DFT results

With r²SCAN+D3(BJ), we obtain for the (010) surface of Ga2AlPAs2 (space group Imm2) (7.9 Å film) (remark: doubtful: it includes the strain energy of another functional's geometry) a surface energy of 0.96 J/m2.
With hybrid DFT (HSE06), we obtain for substitutional Pb on the Ru site in B2 RuTi (1 in 16) a near-Fermi-level density of states (DOS, window half-width ≈ 0.4 eV) of 0.226 states/eV per atom.
With MN12-SX, we obtain for GeSb<sub>2</sub>Te<sub>4</sub> (space group R3m, #160) (remark: doubtful) a computed largest spacing between adjacent energy levels near the Fermi level of 0.347 eV and a computed electronic gap between occupied and empty levels of 0.347 eV.
With PET-OMat-S (machine-learned potential), we obtain for substitutional Zn on the Al site (next to 2 Al, 4 B and 8 Fe) in Al<sub>3</sub>Fe<sub>4</sub>B<sub>2</sub> (space group P4/mmm, #123) (1 in 12) a substitution energy E<sub>sub</sub> of 1.53 eV.
With rSCAN, we obtain for an ultrathin sheet of W<sub>2</sub>S<sub>3</sub>Se (space group P2<sub>1</sub>/m, #11) (1 layer) (remark: doubtful) an ionization potential of 5.99 eV.
With hybrid DFT (HSE06), we obtain for Ce4N2Se3 (space group C2/c) (remark: doubtful: it includes the strain energy of another functional's geometry) an E<sub>f</sub> of -2.31 eV per atom.
With DFT (r2SCAN), we obtain for a (010) slab of PbS<sub>2</sub> (about 10 Å thick, with Mn for the outermost Pb) an ionization potential of 4.79 eV.
With PET-MAD-S 1.6 (machine-learned potential), we obtain for Sc<sub>5</sub>GeTe<sub>4</sub> (space group I4/m, #87) a minimum optical phonon frequency ω<sub>min</sub> at the Γ point (imaginary modes negative) of 61.05 cm⁻¹.